First-principles data

| Compound | Space group | System | Functional | Result |
|---|---|---|---|---|
| Cu3GaS4 | P-43m | (331) surface | r²SCAN | γ_surf 0.61 J m⁻² |
| Ca3HfAs2F4 | P-3m1 | - | HSE06 | calculated electronic band gap 0.07 eV |
| Ba₂PbTiO₆ | Amm2 | - | r²SCAN | electron DOS mass 0.49 m_e; hole density-of-states effective mass 2.22 m_e; smallest vertical gap to the next band up among states near the conduction band edge 2.50 eV; lightest principal electron mass 0.48 m_e; heaviest principal electron mass 0.52 m_e; magnitude of the exchange splitting of the conduction band edge 0.00 eV |
| VO₂ | Pbcn | double counting: following, bands: r2scan, kelvin: 600 | r²SCAN+DMFT at 600 K | sensitivity of the electrical resistivity to a factor-of-ten decrease in the assumed scattering rate 11 %; paramagnetic DMFT electronic thermal conductivity at 600 K 2.4 W/mK |
| TaBeB | P6̄m2 | - | r²SCAN | magnetic moment 0.00 μB per atom |
| CaNi₂V₂O₈ | I4₁cd | temperature: 300 | Boltzmann equation in PET-OMat, on a structure that the potential relaxed and DFT didn't | mean phonon thermal conductivity κph at room temperature from the Peierls-Boltzmann equation with a learned interatomic potential 1.84 W/mK; phonon thermal conductivity in the direction of highest conductivity at room temperature from Boltzmann transport calculations with an ML potential 1.89 W/mK; MLIP-BTE phonon thermal conductivity at room temperature, minimised over all directions 1.73 W/mK; ratio of largest to smallest principal lattice thermal conductivity at room temperature from the phonon Boltzmann equation with a machine-learnt potential 1.09; Tr(κL)/3 of the isotope-pure crystal at room temperature from the phonon Boltzmann equation with an ML interatomic potential 1.84 W/mK; average phonon linewidth-to-frequency ratio at room temperature from the Boltzmann transport equation with a machine-learned interatomic potential 3.51 % |
| BaTeO₃(112̄0) | R3m | - | r²SCAN | γ_surf 0.09 J m⁻² |
| ThOsSb3 | Pbcm | - | r²SCAN | V/N 24.9 Å³/atom |
| CuAl4O8H3 | P-6m2 | - | r²SCAN | V/N 8.2 Å³/atom |
| PbLuCuSe₂S | Pnma | - | HSE06 | magnetic moment 0.00 μB per atom |
| SiO₂ | Pna2₁ | - | r²SCAN | dh 2.2 pC/N; minimum principal converse piezoelectric coefficient d with the field along the polar axis -1.6 pC/N; maximum shear-mode piezoelectric charge coefficient 3.9 pC/N; maximum thickness-shear electromechanical coupling coefficient k² 2.0 % |
| KAg5Si3O9 | P212121 | - | r²SCAN | elastic shear modulus 11 GPa; Young modulus 31 GPa |